Calculations on Cu₂SnS₂Te (space group Imm2, no. 44) with DFT-HSE06 (remark: doubtful: it includes the strain energy of another functional's geometry) yield a formation energy from the elements of -0.35 eV per atom. With DFT-PBEsol, we obtain for Zn₂GaBiO₆ (space group R3, no. 146) a formation energy from the elements of -1.38 eV per atom.